Formula & Symmetry & Case & Method & Remark & Result \\
\hline
In-Ga-Zn oxide (amorphous, 5:1:6 metal atomic ratio) & - & In atom (neighbours O at 2.11, 2.16, 2.18, 2.23, 2.31 and 2.36 Å; nearest metal Zn at 2.95 Å; 4.38 Å from the defect) at an O vacancy (charge +1; the missing O was bonded to 1 In, 1 Ga and 1 Zn; nearest metals Ga at 1.8 Å, Zn at 2.1 Å, In at 2.4 Å, Zn at 3.3 Å and Zn at 3.8 Å) & LAK on r2SCAN geometries & not checked against measurements; a learned potential made the glass; it may ionize in a larger cell; the isotropic part lacks core polarization; this form is never the stable one in HSE06 & Fermi contact term for ¹¹⁵In 50.7 MHz; principal ¹¹⁵In hyperfine coupling constant of least magnitude 49.7 MHz; principal hyperfine parameter Aii of ¹¹⁵In (second largest in magnitude) 49.9 MHz; ¹¹⁵In hyperfine interaction along the principal axis of strongest coupling 52.5 MHz \\
hexagonal osmium (Os) & P63/mmc, hexagonal & O_i diffusion, highest-lying saddle-point configuration for oxygen migration in the [001] direction, 3-fold coordinated by osmium & r2SCAN & - & vibrational quantum of O for the lower of two modes orthogonal to the reaction coordinate (rigid host) 104 meV; energy ħω of the higher of the two O modes transverse to the diffusion path (frozen lattice) 104 meV \\
silanol-terminated SiO2 (α-cristobalite, (101) face) with 4.9 single ≡Si–OH sites per nm² & - & N atom (in C6H18HfN3OZn; bonded to 2 C, Zn and Hf) of the adsorbed product of the step Zn-O-H* + Hf(NMe2)4 → Zn-O-Hf(NMe2)3* + HNMe2 (earlier: ZnMe2 binds at O-H and loses Me as CH4, then H2O replaces the grafted group's Me with OH, releasing CH4), surface coverage 0.61 nm⁻² & PBEsol ΔSCF on r2SCAN+rVV10 geometries & not checked against measurements; the product may have lower forms & N 1s core-level shift with respect to N bound to 2 C and Hf in gas-phase Hf(NMe2)4 1.33 eV \\
InGaZnO4 (R3m) with Hf on 11.1% of the Ga sites (1.4×10²¹ cm⁻³) & - & crystal with Ga and Zn in separate layers, periodic array of neutral dopants, at the undoped r2SCAN lattice, no spin-orbit coupling & r2SCAN & the same calculation in HSE06 missed its lab check & εF − εv 3.142 eV; doping-induced increase in optical bandgap 1.405 eV; optical m* for n-type carriers 0.472 m0; bare free-carrier plasmon energy 2.00 eV \\
free-standing θ-Al2O3(010) slab (C2/m) with 7 cation layers & - & clean slab, indexed to a 11.8 × 2.9 × 5.6 Å bulk cell & PBEsol on r2SCAN+rVV10 geometries & not checked against measurements & energy of the crystal that it was cut from relative to the bulk α (corundum, R-3c) phase 94.7 meV per cation \\
nitrogen in-diffusion at W(110) & - & 1.8 × 10¹⁴ N atoms/cm², from the preferred adsorption site to the preferred site up to 2.15 Å below the surface & rev-vdW-DF2 & - & ZPE-uncorrected overall barrier 2.61 eV; ZPE-corrected barrier minus uncorrected barrier 0 eV; frequency prefactor evaluated at 300 °C 5e+12 s⁻¹ \\
molybdenum (Mo) & - & Zr on a lattice site & PBEsol & this method missed its lab check & relaxation volume 4.4 Å3; biaxial strain coefficient of the formation energy, (110) plane, tensile strain positive -84 meV/%; strain derivative of the defect formation energy under uniaxial tension along [100] -38 meV/% \\
bare m-HfO2(-111) surface & - & C atom (bonded to 3 H and C; 1.9 Å above the adsorbate-free surface's top heavy atom; one of 2 alike) of intact adsorbed AlEt3, surface coverage 0.76 nm⁻² & HSE06 ΔSCF on r2SCAN+rVV10 geometries & not checked against measurements & shift in carbon 1s binding energy from that of carbon bonded to 3 H and one C in the gas-phase AlEt3 monomer -0.64 eV \\